Calculations on ZnAl2GeN4 (Pmn21) with hybrid DFT (HSE06) yield a formation energy per atom of -0.89 eV per atom.
Calculations on Na3LuY2(P2S6)3 (P21) with r²SCAN+rVV10 yield a formation energy per atom of -1.08 eV per atom.
With DFT (r2SCAN), we obtain for monoclinic strontium carbide a formation energy per atom of -0.14 eV per atom. As measured, SrC2 (tetragonal, I4/mmm) has a formation enthalpy of -84 kJ/mol.
Calculations on RhP2O6 (C2/c) with DFT (r2SCAN) yield a formation energy per atom of -1.90 eV per atom.